Simulation summary

## AsB$_4$PSb$_2$ (R3m), Ge on the As site, 1 in every 4 substituted
DFT-PBEsol results
theoretical widest band gap in the vicinity of the Fermi level: 0.332 eV
theoretical energy gap between occupied and unoccupied states: 0.000 eV

## Ruddlesden-Popper F$_7$K$_3$Ni$_2$, Cs on the K site (9-fold site), 1 in every 6 substituted
DFT-HSE06 results
remark: not the ground state
theoretical widest band gap in the vicinity of the Fermi level: 5.328 eV
theoretical energy gap between occupied and unoccupied states: 5.328 eV
net spin magnetisation per cell: 8 μ_B
maximum local spin moment: 1.812 μ_B

## AsAuO$_3$ (C2/m), neutral Au on the As site, 30 atoms per supercell
DFT-HSE06 results
theoretical widest band gap in the vicinity of the Fermi level: 0.526 eV
theoretical energy gap between occupied and unoccupied states: 0.526 eV

## Ag$_2$CdGeS$_4$ (Pna2$_1$)
DFT-HSE06 results
theoretical widest band gap in the vicinity of the Fermi level: 2.034 eV
theoretical energy gap between occupied and unoccupied states: 2.034 eV
lab value: band gap = 2.32 eV (orthorhombic, Pna2_1)